Simulation summary

Crystal	Functional	Remark	Result
non-crystalline silicon-nitrogen (93 at.% Si and 7 at.% N, mass density 2.479 g cm⁻³)	r2SCAN+rVV10	a learned potential made the glass; this method failed its lab check; its conductivities tend to be low	kAF (T = 100 K) 0.456 W m-1 K-1; kAF (T = 150 K) 0.607 W m-1 K-1; kAF (T = 200 K) 0.695 W m-1 K-1; kAF (T = 250 K) 0.747 W m-1 K-1; kAF (T = 400 K) 0.816 W m-1 K-1; kAF (T = 500 K) 0.835 W m-1 K-1
non-crystalline Si-Mg-O-N (cation ratio Si:Mg = 60:40, N/(N+O) = 0.46)	r2SCAN+rVV10	a learned potential made the glass; this method failed its lab check; its conductivities tend to be low	kAF (T = 600 K) 1.44 W m-1 K-1